Calculated properties

YGaN2 [P3m1, no. 156]; PET-OMat-S (machine-learned potential); B0 121 GPa
Sr2CaGa3Sn3H3 [R3, no. 146]; PBEsol; B0 45 GPa